The etch step (*Si)GeCl3 + Cl(g) → *Si• + GeCl4(g) (Cl• breaking the last Ge-Si back bond, from the Ge side; once the site has reacted with 2 Cl2; Ge in place of the reacting Si atom) on (2×1)-reconstructed Si(100) carrying one Cl on every dimer atom (1.18 nm² cell) was studied in transition-state theory on HSE06-D3(BJ)//r2SCAN+rVV10 with a CCSD(T) cluster correction (remark: this method missed its lab check on barriers; a lower path may exist; includes the strain of a crowded layer; semilocal DFT tends to lower or remove radicals' barriers), where its log10 of the rate constant (s⁻¹) from the adsorbed state at 25 °C equals 2.7.
Within transition-state theory on ωB97M-V//r2SCAN+rVV10 with a CCSD(T) cluster correction, the reaction O-Si(OEt)3* + H2O → O-Si(OH)(OEt)2* + EtOH (co-reactant's ligand exchange; following O-H* + Si(OEt)4 → O-Si(OEt)3* + EtOH; the grafted Si is bonded to one O of the surface) on a-SiO₂ surface, OH coverage 4.1 nm⁻² (1.45 nm² cell) (remark: r2SCAN+rVV10 missed its lab check on barriers; a higher saddle may lie on the way; a lower path may exist; one patch of a glass that a learned potential made) is found to have a log10 of the rate constant in s⁻¹ from the adsorbed state at 300 °C of 0.8 and a log10 of the rate constant in s⁻¹ from the adsorbed state at 400 °C of 2.3.
Within transition-state theory on r2SCAN+rVV10, the etch step (*Ge)SiCl3 + *Ge-Cl → *Ge-*Ge + SiCl4(g), where the two that stay were already bonded before the step (SiCl4 leaving, with a neighbour's Cl; once the site has reacted with 2 HCl) on Si0.5Ge0.5(100)-(2×1), with one Cl on each dimer atom (at the Si that starts bonded to Cl at 2.03, Cl at 2.03, Cl at 2.04 and Ge at 2.43 Å, whose 2.43 Å bond breaks, 1.22 nm² cell) (remark: this method missed its lab check on barriers; includes the strain of a crowded layer; one random arrangement of the alloy) is found to have a log (base 10) of the elementary rate constant for barrier crossing, in 1/s, at a temperature of 25 °C of -6.4, a log (base 10) of the elementary rate constant for barrier crossing, in 1/s, at a temperature of 250 °C of 2.0 and a log (base 10) of the elementary rate constant for barrier crossing, in 1/s, at a temperature of 600 °C of 6.4.